Calculations on HCO(ads) on Ru(0001) with an initial acetylacetonate coverage of 2.5 per nm² (1.59 nm² cell, acac: acetylacetonate) with rev-vdW-DF2 (remark: this method missed its lab check on clean surfaces; an adsorbed state may be short-lived; the clean surface's cell may differ in width) yield a ΔE_ads relative to the clean surface (positive = weaker adsorption) of 0.03 eV.